DFT results

crystal	symmetry	method	result
Cu2AlBSe4	I-4	r²SCAN	static dielectric constant ε<sub>0</sub> 9.5
SrMn<sub>2</sub>F<sub>6</sub>	P-31m	r²SCAN+U	average on-site force constant of Sr 120 N/m; average on-site force constant of Mn 176 N/m; average on-site force constant of F 84 N/m
TbPdTl	P-62m	r²SCAN	ρ(300 K) 54.0 μΩ·cm
SrCaAg2P2	P-3m1	r²SCAN	vibrational free energy at 50 K 27 meV per atom; vibrational free energy at 100 K 22 meV per atom; vibrational free energy at 200 K 0.0 meV per atom; vibrational free energy at 298 K -33 meV per atom; vibrational free energy at 600 K -178 meV per atom; vibrational free energy at 1000 K -430 meV per atom